DFT results

- (110) face of rhodium with one phosphorus atom incorporated substitutionally in its first atomic layer: rev-vdW-DF2 (remark: this method missed its lab check on pure metals) substitution energy of P for Rh (P referenced to gas-phase PH$_{3}$ minus 3/2 H$_{2}$, Rh to solid Rh) -2.50 eV, impurity segregation energy, E(this site) − E(same site type 5.2 Å deep) -1.92 eV
- the reaction Ti(cyclo[CCHCHCHCH])* → Ti* + cyclo[CCHCHCHCH]* on Si-terminated C54-TiSi2(111) precovered with 8.8 Si per nm², 1.36 nm² cell: harmonic transition-state theory on rev-vdW-DF2 (remark: this method missed its lab check on clean surfaces' barriers; the surface itself rearranges; the saddle is mainly another motion than the bond's breaking) log10 of the forward rate constant in s⁻¹ at 200 °C -16.6, log10 of the forward rate constant in s⁻¹ at 300 °C -11.3, log10 of the forward rate constant in s⁻¹ at 400 °C -7.6, log10 of the backward rate constant in site⁻¹ s⁻¹ at 300 °C and unit coverages 4.6
- InGaZnO$_{4}$ (amorphous), O atom (bonded to 2 In and 2 Ga; 3.45 Å from the defect) at an O vacancy (charge +2; the missing O was bonded to 3 In and 1 Zn; nearest metals In at 2.2 Å, In at 2.4 Å, Zn at 2.5 Å, In at 2.5 Å and Zn at 3.1 Å): HSE06 on r2SCAN geometries (remark: such values missed their lab check; a learned potential made the glass) electric quadrupole coupling constant C_Q of the O-17 nucleus -2.10 MHz
- Gd-substituted Al$_{0.83}$Sc$_{0.17}$N in the layered hexagonal phase, kept flat, with Gd at 4.17% cation-site occupancy, stress-free, one quasi-random Al38Sc8Gd2N48 cell: r2SCAN+rVV10 mean Bader charge on Al atoms 2.51 e, mean Bader charge on Gd atoms 1.85 e, mean Bader charge on Sc atoms 1.88 e, mean Bader charge on N atoms -2.38 e